Simulation summary

r²SCAN+D3(BJ)-ATM run on orthorhombic MgY2S4 (Cmc2_1), neutral fluorine in an interstitial position, 42-atom supercell, referenced to the pure elements finished: defect formation energy = -1.91 eV
HSE06 run on hexagonal V2Ru3Ir3 (P-6m2), gold on the iridium site, substituted fraction x = 1/9 finished: substitution energy = 1.36 eV
r2SCAN run on Cs3F2Cl (P-3m1) finished: volume = 31.5 Å³ per atom
r2SCAN run on orthorhombic Mg5Zn2In (Fmmm), gold on the indium site, substituted fraction x = 1/4 (remark: doubtful: the k-mesh, or the interpolation on it, may be too coarse) finished: lattice constant a = 9.907 Å, lattice constant b = 10.10 Å